At the r2SCAN+rVV10 level, the molybdenum–tungsten anti-site defect pair in hexagonal ordered W0.25Mo0.75S2 in P-6m2 (charge: 0) shows an energy to exchange two nearby atoms of -0.04 eV. At the r2SCAN meta-GGA level, the arsenic–tellurium anti-site defect pair in orthorhombic Sc5As4Te in Immm (charge: 0) shows an energy to exchange two nearby atoms of -0.29 eV. At the r2SCAN meta-GGA level, the tin–titanium anti-site defect pair in Heusler Co2TiSn in Fm-3m (charge: 0) shows an energy to exchange two nearby atoms of 2.23 eV. At the r2SCAN meta-GGA level, Ge and Ni on each other's sites in ScNiGe in Pnma (charge: 0) shows an energy to exchange two nearby atoms of 2.14 eV. According to r2SCAN+U, the calcium–vanadium anti-site defect pair in orthorhombic CaVO3 in Pnma (charge: 0) has an energy to exchange two nearby atoms of 2.97 eV. At the r2SCAN meta-GGA level, Ge and Hf on each other's sites in Hf3GeO8 in I-42m (charge: 0) shows an energy to exchange two nearby atoms of 1.47 eV. At the r2SCAN meta-GGA level, the carbon–cobalt anti-site defect pair in cementite-type tricobalt carbide (charge: 0) (remark: ends as another defect, in which an exchanged atom lies far from the site that it was given) shows an energy to exchange two nearby atoms of 4.47 eV. At the r2SCAN+rVV10 level, the aluminum–cadmium anti-site defect pair in rhombohedral CdAl4Sb4S in R3m (charge: 0) shows an energy to exchange two nearby atoms of 0.69 eV. At the r2SCAN meta-GGA level, F and N on each other's sites in Mg3NF3 in Pm-3m (charge: 0) shows an energy to exchange two nearby atoms of 4.32 eV. According to r2SCAN meta-GGA, the calcium–yttrium anti-site defect pair in cubic CaYRhPd intermetallic in F-43m (charge: 0) has an energy to exchange two nearby atoms of -0.12 eV. According to r2SCAN meta-GGA, the iron–vanadium anti-site defect pair in rhombohedral Ti2V3Fe intermetallic in R-3m (charge: 0) has an energy to exchange two nearby atoms of 0.38 eV. At the r2SCAN meta-GGA level, La and Sn on each other's sites in La2Sn2O7 in Fd-3m (charge: 0) shows an energy to exchange two nearby atoms of 3.29 eV. At the r2SCAN meta-GGA level, the manganese–nitrogen anti-site defect pair in orthorhombic manganese nitride Mn3N in Amm2 (charge: 0) (remark: ends as another defect, in which an exchanged atom lies far from the site that it was given) shows an energy to exchange two nearby atoms of 5.10 eV. According to r2SCAN+rVV10, the arsenic–antimony anti-site defect pair in cubic ordered InSb0.125As0.875 in F-43m (charge: 0) has an energy to exchange two nearby atoms of -0.18 eV. At the r2SCAN meta-GGA level, Ag and Ge on each other's sites in Ag6GeO4(SO4) in I41/amd (charge: 0) shows an energy to exchange two nearby atoms of 4.63 eV. According to r2SCAN+rVV10, Sb and Se on each other's sites in SbSe2 in C2/m (charge: 0) has an energy to exchange two nearby atoms of 1.49 eV. According to r2SCAN+U, the silicon–vanadium anti-site defect pair in orthorhombic V2SiO5 in Fddd (charge: 0) has an energy to exchange two nearby atoms of 2.72 eV. According to r2SCAN meta-GGA, Sc and Te on each other's sites in Sc9Te2 in Cmc21 (charge: 0) has an energy to exchange two nearby atoms of 2.00 eV. According to r2SCAN meta-GGA, Cu and Ni on each other's sites in CuNiCr4Se8 in F-43m (charge: 0) has an energy to exchange two nearby atoms of 0.09 eV. At the r2SCAN meta-GGA level, the silicon–vanadium anti-site defect pair in orthorhombic vanadium silicide V6Si5 in Ibam (charge: 0) shows an energy to exchange two nearby atoms of 2.97 eV. At the r2SCAN meta-GGA level, Ba and Ta on each other's sites in BaTa2O6 in Pbam (charge: 0) (remark: ends as another defect, in which an exchanged atom lies far from the site that it was given) shows an energy to exchange two nearby atoms of 6.08 eV. At the r2SCAN+rVV10 level, the silver–cadmium anti-site defect pair in orthorhombic Ag2CdSnSe2S2 in Fmm2 (charge: 0) shows an energy to exchange two nearby atoms of 0.16 eV. According to r2SCAN+U, Fe and Te on each other's sites in Fe2TeO6 in P42/mnm (charge: 0) has an energy to exchange two nearby atoms of 1.79 eV. At the r2SCAN meta-GGA level, the germanium–silicon anti-site defect pair in tetragonal ordered Ge0.25Si0.75 in P-4m2 (charge: 0) shows an energy to exchange two nearby atoms of -0.02 eV. According to r2SCAN meta-GGA, the lithium–magnesium anti-site defect pair in cubic LiMg2Tl intermetallic in Fm-3m (charge: 0) has an energy to exchange two nearby atoms of 0.09 eV. According to r2SCAN meta-GGA, Ge and Sb on each other's sites in Zr5GeSb3 in P63/mcm (charge: 0) has an energy to exchange two nearby atoms of 1.09 eV. At the r2SCAN meta-GGA level, the germanium–ruthenium anti-site defect pair in B20 RuGe in P2_13 (charge: 0) shows an energy to exchange two nearby atoms of 2.65 eV. According to r2SCAN+rVV10, the gallium–tellurium anti-site defect pair in tetragonal digallium pentatelluride in I4/m (charge: 0) has an energy to exchange two nearby atoms of 2.62 eV. According to r2SCAN meta-GGA, Cu and Nb on each other's sites in CuNb2O6 in Pbcn (charge: 0) has an energy to exchange two nearby atoms of 1.30 eV. According to r2SCAN meta-GGA, the bismuth–titanium anti-site defect pair in orthorhombic TiBi2 intermetallic in Fddd (charge: 0) has an energy to exchange two nearby atoms of 2.60 eV. At the r2SCAN meta-GGA level, the carbon–silicon anti-site defect pair in cubic Si7C in P-43m (charge: 0) shows an energy to exchange two nearby atoms of -1.13 eV. At the r2SCAN meta-GGA level, Ta and W on each other's sites in TaW in Fd-3m (charge: 0) shows an energy to exchange two nearby atoms of -0.07 eV.